monoclinic Ba2GaBiP in P2_1/m; r2SCAN+rVV10; ⟨q_Bader⟩(Ba): 1.29 e; ⟨q_Bader⟩(Ga): -0.08 e; ⟨q_Bader⟩(Bi): -0.99 e; ⟨q_Bader⟩(P): -1.50 e
rhombohedral NiIrF6 in R-3; r2SCAN+U; ⟨q_Bader⟩(Ni): 1.55 e; ⟨q_Bader⟩(Ir): 2.21 e; ⟨q_Bader⟩(F): -0.63 e
Ta3Nb4W in P4/mmm; r²SCAN; ⟨q_Bader⟩(Ta): -0.04 e; ⟨q_Bader⟩(Nb): 0.26 e; ⟨q_Bader⟩(W): -0.92 e
trigonal Fe4NiIr7 in P-3m1; r²SCAN; ⟨q_Bader⟩(Fe): 0.60 e; ⟨q_Bader⟩(Ni): 0.31 e; ⟨q_Bader⟩(Ir): -0.39 e
monoclinic TiNb3Mn8 in Cm; r²SCAN; ⟨q_Bader⟩(Ti): 1.25 e; ⟨q_Bader⟩(Nb): 0.62 e; ⟨q_Bader⟩(Mn): -0.39 e
orthorhombic MgRhSi3 in Imm2; r²SCAN; ⟨q_Bader⟩(Mg): 1.63 e; ⟨q_Bader⟩(Rh): -1.76 e; ⟨q_Bader⟩(Si): 0.05 e
AgPbAsS3 in P21/c; r²SCAN; ⟨q_Bader⟩(Ag): 0.43 e; ⟨q_Bader⟩(Pb): 1.11 e; ⟨q_Bader⟩(As): 0.80 e; ⟨q_Bader⟩(S): -0.78 e
hexagonal Sr2Ag9Zn6 in P6/mmm; r²SCAN; ⟨q_Bader⟩(Sr): 1.40 e; ⟨q_Bader⟩(Ag): -0.36 e; ⟨q_Bader⟩(Zn): 0.08 e
Hf3NiPd3As4 in Pm; r²SCAN; ⟨q_Bader⟩(Hf): 1.72 e; ⟨q_Bader⟩(Ni): -0.18 e; ⟨q_Bader⟩(Pd): -0.46 e; ⟨q_Bader⟩(As): -0.90 e
AgS2Cl in C2/m; r2SCAN+rVV10; ⟨q_Bader⟩(Ag): 0.62 e; ⟨q_Bader⟩(S): -0.02 e; ⟨q_Bader⟩(Cl): -0.58 e
tetragonal Ba2TiO4 in I4/mmm; r²SCAN; ⟨q_Bader⟩(Ba): 1.54 e; ⟨q_Bader⟩(Ti): 2.30 e; ⟨q_Bader⟩(O): -1.35 e
rhombohedral Sc2MgZrRh4 in R-3m; r²SCAN; ⟨q_Bader⟩(Sc): 1.58 e; ⟨q_Bader⟩(Mg): 1.57 e; ⟨q_Bader⟩(Zr): 1.64 e; ⟨q_Bader⟩(Rh): -1.59 e
LaRuGa4 in Cmcm; r²SCAN; ⟨q_Bader⟩(La): 1.41 e; ⟨q_Bader⟩(Ru): -0.97 e; ⟨q_Bader⟩(Ga): -0.11 e
tetragonal Cu2NiSi in I-4m2; r²SCAN; ⟨q_Bader⟩(Cu): 0.00 e; ⟨q_Bader⟩(Ni): -0.18 e; ⟨q_Bader⟩(Si): 0.17 e
tetragonal Ba2Au2Al6Si3 in I4mm; r²SCAN; ⟨q_Bader⟩(Ba): 1.19 e; ⟨q_Bader⟩(Au): -3.02 e; ⟨q_Bader⟩(Al): 1.59 e; ⟨q_Bader⟩(Si): -1.96 e
monoclinic Cs2Be2AsP in Cm; r2SCAN+rVV10; ⟨q_Bader⟩(Cs): 0.74 e; ⟨q_Bader⟩(Be): 1.58 e; ⟨q_Bader⟩(As): -2.26 e; ⟨q_Bader⟩(P): -2.37 e
monoclinic Sc2Cr4Zn3C3 in C2/c; r²SCAN; ⟨q_Bader⟩(Sc): 1.63 e; ⟨q_Bader⟩(Cr): 0.91 e; ⟨q_Bader⟩(Zn): -0.61 e; ⟨q_Bader⟩(C): -1.69 e
orthorhombic BaAu10Sb in Pmmm; r²SCAN; ⟨q_Bader⟩(Ba): 1.43 e; ⟨q_Bader⟩(Au): -0.18 e; ⟨q_Bader⟩(Sb): 0.42 e
Fr2Pb(NO3)2Cl2 in I41/amd; r²SCAN; ⟨q_Bader⟩(Fr): 0.92 e; ⟨q_Bader⟩(Pb): 1.41 e; ⟨q_Bader⟩(N): 0.89 e; ⟨q_Bader⟩(Cl): -0.74 e; ⟨q_Bader⟩(O): -0.59 e
tetragonal Sc4CoPt3 in I4/mmm; r²SCAN; ⟨q_Bader⟩(Sc): 1.63 e; ⟨q_Bader⟩(Co): -0.78 e; ⟨q_Bader⟩(Pt): -1.91 e
rhombohedral Ta2Nb3Mo2 in R-3m; r²SCAN; ⟨q_Bader⟩(Ta): 0.21 e; ⟨q_Bader⟩(Nb): 0.32 e; ⟨q_Bader⟩(Mo): -0.69 e
tunisite (NaCa2Al4(CO3)4(OH)8Cl); r2SCAN+rVV10; ⟨q_Bader⟩(Na): 0.91 e; ⟨q_Bader⟩(Ca): 1.66 e; ⟨q_Bader⟩(Al): 2.61 e; ⟨q_Bader⟩(H): 0.60 e; ⟨q_Bader⟩(C): 2.41 e; ⟨q_Bader⟩(O): -1.42 e
orthorhombic GdNi2SiH in Cmcm; r²SCAN; ⟨q_Bader⟩(Gd): 1.59 e; ⟨q_Bader⟩(Ni): -0.47 e; ⟨q_Bader⟩(Si): -0.17 e; ⟨q_Bader⟩(H): -0.47 e
tetragonal Zr4VN4 in I4/m; r²SCAN; ⟨q_Bader⟩(Zr): 1.79 e; ⟨q_Bader⟩(V): 0.60 e; ⟨q_Bader⟩(N): -1.94 e